Simulation summary

Crystal; Case; Functional; Remark; Bader charge of Co (ground state) [e]; Bader charge of Co (with the core hole, counting its charge) [e]; Local spin moment of Co (ground state) [μB]; Local spin moment of Co (with the core hole) [μB]
bare Co(0001) surface; "surface Co atom (bonded to H and 9 Co; level with the adsorbate-free surface's top heavy atom; one of 2 alike) beside the adsorbed product of the step NMe2* → MeN=CH2* + H* (earlier: NMe2 is adsorbed alone), at a coverage of 1.19/nm²"; r2SCAN on r2SCAN+rVV10 geometries; the product may have lower forms; 0.06; -0.06; 1.81; 0.46